| Compound | Space group | Case | Method | Computed energy band gap [eV] |
|---|---|---|---|---|
| MoRh$_5$Ga$_4$ | #123 | (101) slab, 11.3 Å thick | HSE06 | 0.00 |